With G0W0@ωB97X-D3(BJ)//ωB97X-D3(BJ), we obtain for gaseous SnCl2(NEtMe) (name: dichloro(ethylmethylamido)tin) (remark: not checked against measurements) a binding energy of occupied level 25 (counted from the highest, with levels of like energy grouped) of 24.9 eV, a binding energy of occupied level 26 (counted from the highest, with levels of like energy grouped) of 28.9 eV and a binding energy of occupied level 27 (counted from the highest, with levels of like energy grouped) of 29.8 eV.

With G0W0@ωB97X-D3(BJ)//ωB97X-D3(BJ), we obtain for gaseous Ir(iPr-amd)(CO) (name: carbonyl(N,N'-diisopropylacetamidinato)iridium) (remark: not checked against measurements) a binding energy of occupied level 25 (counted from the highest, with levels of like energy grouped) of 22.4 eV, a binding energy of occupied level 26 (counted from the highest, with levels of like energy grouped) of 23.7 eV, a binding energy of occupied level 27 (counted from the highest, with levels of like energy grouped) of 23.8 eV, a binding energy of occupied level 28 (counted from the highest, with levels of like energy grouped) of 25.2 eV, a binding energy of occupied level 29 (counted from the highest, with levels of like energy grouped) of 27.1 eV and a binding energy of occupied level 30 (counted from the highest, with levels of like energy grouped) of 29.5 eV.

Calculations on gaseous NiCl2(py) (name: dichloro(pyridine)nickel) with G0W0@ωB97X-D3(BJ)//ωB97X-D3(BJ) (remark: not checked against measurements) yield a binding energy of occupied level 25 (counted from the highest, with levels of like energy grouped) of 15.0 eV, a binding energy of occupied level 26 (counted from the highest, with levels of like energy grouped) of 15.0 eV, a binding energy of occupied level 27 (counted from the highest, with levels of like energy grouped) of 15.6 eV, a binding energy of occupied level 28 (counted from the highest, with levels of like energy grouped) of 15.8 eV, a binding energy of occupied level 29 (counted from the highest, with levels of like energy grouped) of 15.9 eV and a binding energy of occupied level 30 (counted from the highest, with levels of like energy grouped) of 17.1 eV.

With G0W0@ωB97X-D3(BJ)//ωB97X-D3(BJ), we obtain for gaseous TiCl4(thf) (name: tetrachloro(tetrahydrofuran)titanium) (remark: not checked against measurements) a binding energy of occupied level 25 (counted from the highest, with levels of like energy grouped) of 32.9 eV.

With G0W0@ωB97X-D3(BJ)//ωB97X-D3(BJ), we obtain for gaseous Cu(acac)(PMe3) (name: (acetylacetonato)(trimethylphosphine)copper) (remark: not checked against measurements) a binding energy of occupied level 25 (counted from the highest, with levels of like energy grouped) of 18.5 eV, a binding energy of occupied level 26 (counted from the highest, with levels of like energy grouped) of 21.8 eV, a binding energy of occupied level 27 (counted from the highest, with levels of like energy grouped) of 22.9 eV, a binding energy of occupied level 28 (counted from the highest, with levels of like energy grouped) of 23.2 eV, a binding energy of occupied level 29 (counted from the highest, with levels of like energy grouped) of 23.8 eV and a binding energy of occupied level 30 (counted from the highest, with levels of like energy grouped) of 24.7 eV.